4H-SiC [P6$_{3}$mc, no. 186], silicon-site magnesium (Mg$_{Si}$), 4H polytype, charge +1, C3v symmetry, local vibrational mode: the highest of 3, mostly of atoms other than the defect's Mg, 2-fold degenerate, in a phonon gap by DFT (r2SCAN) (remark: its lab check passed, but had no case like this) → isotope shift of the harmonic wavenumber (²⁶Mg in place of ²⁴Mg at the defect's Mg) -1.3 cm-1